Computed values

Task: estimate the r2SCAN, with faces that a learned potential relaxed and DFT didn't result for Zr3GeO8 in I-42m (face: (0 0 1)).
Answer: nanoparticle formation energy ΔE_f at a size of 5 nm, using slab models relaxed only with a machine-learned interatomic potential -3.117 eV/atom